DFT-HSE06 run on CoCu2Pt2 (space group R3m, #160), (11-20) surface, film 5.3 angstroms in thickness finished: magnetic moment = 0.50 μB per atom
DFT-PBEsol run on polar orthorhombic O2Zr, vanadium incorporated on the zirconium sublattice, substitution level 1/16 finished: net spin moment of the cell = 1 μB, largest spin moment on one atom = 0.777 μB
mBEEF run on FrI3Zn (space group Cmc21, #36) finished: electron effective mass = 0.42 electron masses
DFT-HSE06 run on Ni3P, (001) film, about 10 Å thick, with Cu for the outermost Ni finished: theoretical band gap = 0.00 eV
DFT-r2SCAN run on NbRh3 (space group Pm-3m, #221), aluminum incorporated on the rhodium sublattice, x_Al = 8.33% finished: mean distance from the doped site to its 12 nearest neighbours = 2.752 Å, change in volume per atom = 0.494 %
DFT-r2SCAN run on Br4Cl2IrK2 (space group C2/m, #12), (001) surface, film 5.8 angstroms in thickness finished: mean distance to the nearest neighbour = 2.596 Å, distance between the film's outermost nuclei = 2.930 Å, shortest distance between two atoms = 2.320 Å
DFT-HSE06 run on MoNi3 (space group Pm-3n), neutral Mo-on-Ni antisite, 32-atom cell finished: theoretical gap between filled and empty levels = 0.000 eV
vdW-DF3-opt1 run on Rb3Bi, (110) film, about 10 Å thick, with K for the outermost Rb finished: density of states within about 0.2 eV of the Fermi level = 0.663 states/eV per atom